Calculated properties

| Crystal | System | Theory | Remark | Result |
|---|---|---|---|---|
| MoN* → Mo* + N* on Mo(110) | - | harmonic transition-state theory on optB88-vdW//rev-vdW-DF2 | the same calculation in rev-vdW-DF2 missed its lab check on barriers | log10(k_f/s⁻¹) at 200 °C 7.9; log10(k_f/s⁻¹) at 300 °C 8.8; log10(k_f/s⁻¹) at 400 °C 9.4; log10(k_rev/s⁻¹) at 300 °C, per site at unit coverages 8.5 |
| reaction Ru(C2H5)Cp(CO)2* + O* → Ru(C2H5)Cp(CO)* + CO2* on Ru(0001) precovered with 7.5 O per nm² | slab area 1.59 × 10⁻¹⁴ cm² per cell | harmonic transition-state theory on r²SCAN+rVV10//rev-vdW-DF2 | the same calculation in rev-vdW-DF2 missed its lab check on clean surfaces' barriers; an adsorbed state may be short-lived; the barrier may be too low, as DFT didn't follow the whole path; may be too fast, as any rise to the separated fragments isn't counted | log10 of the site-normalized forward rate constant in s⁻¹ at unit coverages, 200 °C -3.7; log10 of the site-normalized forward rate constant in s⁻¹ at unit coverages, 300 °C -0.7; log10 of the site-normalized forward rate constant in s⁻¹ at unit coverages, 400 °C 1.4 |